Calculated properties

Within HSEsol, a sheet of GaSe (bilayer, 180° twist, Se above a hollow site) is found to have a CBM depth below vacuum of 3.7 eV.
Within r²SCAN+D3(BJ), a sheet of S2Sn is found to have a CBM depth below vacuum of 5.2 eV.
A sheet of O2Pt (bilayer, parallel stacking, O over O) was studied in vdW-DF-C09, where its CBM depth below vacuum equals 5.5 eV.
Within r²SCAN+D4, a sheet of BiSbSTe2 (remark: doubtful) is found to have a CBM depth below vacuum of 4.2 eV.